DFT results

Crystal; Symmetry; Method; DOS at the Fermi level [per eV per atom]
LaRhPb; P-62m; r2SCAN; 0.95
La2Rh4Sn3Bi; P-4m2; r2SCAN; 0.60
Hf2Zr3Zn3; Immm; r2SCAN; 0.59
Y2Ni17; P6_3/mmc; r2SCAN; 0.98
Gd3NiSi2; Pnma; r2SCAN; 0.45
BaPdBi2; Cmcm; r²SCAN+rVV10; 0.32
Pd2HfTe3; P21/m; r²SCAN+rVV10; 0.63
Ca2Ag3Al4Sn; P-4m2; r2SCAN; 0.37
Sr2PtAgZn6; C2/m; r2SCAN; 0.48
Cr2FeNi; Pmmm; r2SCAN; 0.59
WPd9Cu2; P4/mmm; r2SCAN; 0.87
La2PtIn8; P4/mmm; r2SCAN; 0.37
ScWIr6; P4/mmm; r2SCAN; 0.45
YScZn4; Immm; r2SCAN; 0.57
LaPdZn3; Cmcm; r2SCAN; 0.25
Y2Zr; I4/mmm; r2SCAN; 1.01